Computed values

compound	symmetry	system	functional	remark	result
CdMgSSe	Pmc2₁	(010) surface plane, 21.5 Å film	PBEsol	-	VBM depth below vacuum 6.13 eV
strontium yttrium sulfide Sr₂YS₃	P3̄m1	(112̄0) surface plane, 8.1 Å film	r2SCAN	-	density of states N(E) averaged over approximately E_F ± 0.2 eV 0.356 states/eV per atom
niobium oxide arsenate	P4/n	Nb-site Hf, 1 in 4	PBEsol	-	calculated maximum bandgap in the neighbourhood of the Fermi energy 3.055 eV; calculated highest occupied to lowest unoccupied eigenvalue gap 0.000 eV
Cu3AsS2Se2	Fmm2	-	r2SCAN+rVV10+SOC	-	density of states N(E) averaged over approximately E_F ± 0.4 eV 0.276 states/eV per atom
intermetallic Ta₂W₉Mo	P3̄m1	-	PET-MAD-S 1.6 (machine-learned potential)	-	formation energy from the elements -0.05 eV atom⁻¹
zirconium trisulfide	P2₁/m	-	r2SCAN+D3(BJ)	-	volume 20.8 Å³ per atom
GeRu₂SiY	-	(100) slab, about 8 Å thick, with Fe for the outermost Ru	r2SCAN	doubtful	work function 4.25 eV
Mg4PtCu	I422	-	r2SCAN	-	density of states N(E) averaged over approximately E_F ± 0.4 eV 0.375 states/eV per atom
δ-phase O₁₂Y₄Zr₃	-	-	HSE06	-	calculated E_g 5.69 eV
AlC₂Hf₄Te	P6̄m2	neutral Hf-on-Al antisite defect, 32-atom cell	BLYP	-	density of states N(E) averaged over approximately E_F ± 0.4 eV 0.412 states/eV per atom
cesium rhodium oxide Cs₄RhO₄	I4/m	-	sX-LDA	not the ground state	maximum spin magnetic moment on a single atom 1.825 μ_B
barium palladium nitride Ba₆PdN	R3̄	N-site As, 1 in 4	r2SCAN	-	density of states N(E) averaged over approximately E_F ± 0.4 eV 0.954 states/eV per atom
intermetallic Co₄Al₃Ga₅	P4̄3m	-	r2SCAN	-	formation energy from the elements -0.15 eV atom⁻¹
Ag12GaSn3	P4/mmm	neutral Ag vacancy (site 5 of 5), 32-atom cell, from the pure elements	r2SCAN	doubtful	defect formation energy 0.50 eV
Ga2AlN3	Cc	Cd substituting for Al, 1 in 6	WC	doubtful: it includes the strain energy of another functional's geometry	substitutional energy 5.79 eV
Rb2Pt4Se3S3	P1	-	r2SCAN	-	electron effective mass m* 0.43 m_0